Calculations on MnLi3O4 [Pmn2_1] with DFT (r2SCAN) yield a D_calc of 2.81 g/cc, an energy above the convex hull of competing phases of 2 meV per atom and a crystal binding energy relative to isolated atoms of 4.49 eV/atom. With r2SCAN+rVV10, we obtain for Si4As2Te3 [P-3] a D_calc of 3.98 g/cc and a crystal binding energy relative to isolated atoms of 3.72 eV/atom. With DFT (r2SCAN), we obtain for Ni3Ca2Ge2Si2 [Cmcm] (ISPIN = 1) a D_calc of 5.10 g/cc, a crystal binding energy relative to isolated atoms of 4.51 eV/atom and an electronic density of states at the Fermi level N(EF) of 0.48 per eV per atom. Calculations on ZnRbCsBrCl3 [Pnma] with DFT (r2SCAN) yield a D_calc of 3.38 g/cc, an energy above the convex hull of competing phases of -4 meV per atom and a crystal binding energy relative to isolated atoms of 3.05 eV/atom. With DFT (r2SCAN), we obtain for Sn3Pb2Te5 [R-3m] a D_calc of 7.00 g/cc, an energy above the convex hull of competing phases of 6 meV per atom and a crystal binding energy relative to isolated atoms of 3.03 eV/atom. With DFT (r2SCAN), we obtain for Ba2SrZr2O7 [Cmc21] a D_calc of 5.78 g/cc, an energy above the convex hull of competing phases of 35 meV per atom and a crystal binding energy relative to isolated atoms of 6.55 eV/atom. Calculations on GaIn2F5 [P4/mmm] with DFT (r2SCAN) yield a D_calc of 4.41 g/cc, an energy above the convex hull of competing phases of 77 meV per atom and a crystal binding energy relative to isolated atoms of 3.82 eV/atom. With DFT (r2SCAN), we obtain for TlPt6Ge [I-42m] a D_calc of 18.64 g/cc, an energy above the convex hull of competing phases of 57 meV per atom, a crystal binding energy relative to isolated atoms of 5.16 eV/atom and an electronic density of states at the Fermi level N(EF) of 0.53 per eV per atom. Calculations on Ba3In2O5Br [P4/mmm] with r2SCAN+rVV10 yield a D_calc of 5.93 g/cc, an energy above the convex hull of competing phases of 105 meV per atom, a crystal binding energy relative to isolated atoms of 4.87 eV/atom and an electronic density of states at the Fermi level N(EF) of 0.10 per eV per atom. Calculations on RbZn2BO3Br2 [R32] with DFT (r2SCAN) yield a D_calc of 3.41 g/cc, an energy above the convex hull of competing phases of -2 meV per atom and a crystal binding energy relative to isolated atoms of 4.27 eV/atom. Calculations on SnGaPd4Ba2 [P2_1/m] with r2SCAN+rVV10 yield a D_calc of 8.24 g/cc, an energy above the convex hull of competing phases of 64 meV per atom, a crystal binding energy relative to isolated atoms of 4.29 eV/atom and an electronic density of states at the Fermi level N(EF) of 0.46 per eV per atom. With r2SCAN+rVV10, we obtain for SnGaCsTe4 [C2] a D_calc of 4.85 g/cc, an energy above the convex hull of competing phases of 22 meV per atom and a crystal binding energy relative to isolated atoms of 3.04 eV/atom. Calculations on CuCaN [I4/mmm] with DFT-PBE yield a D_calc of 3.96 g/cc, an energy above the convex hull of competing phases of -50 meV per atom, a crystal binding energy relative to isolated atoms of 4.10 eV/atom and an electronic density of states at the Fermi level N(EF) of 0.09 per eV per atom. Calculations on PdCaH2 [Pmma] with DFT (r2SCAN) yield a D_calc of 5.09 g/cc, an energy above the convex hull of competing phases of 21 meV per atom, a crystal binding energy relative to isolated atoms of 3.31 eV/atom and an electronic density of states at the Fermi level N(EF) of 0.20 per eV per atom. Calculations on Cu9Cs10Cl20 [P-1] with DFT (r2SCAN) yield a D_calc of 3.26 g/cc, an energy above the convex hull of competing phases of 23 meV per atom and a crystal binding energy relative to isolated atoms of 3.22 eV/atom. Calculations on ScTeI [P3m1] with r2SCAN+rVV10 yield a D_calc of 4.98 g/cc, an energy above the convex hull of competing phases of 26 meV per atom and a crystal binding energy relative to isolated atoms of 4.14 eV/atom.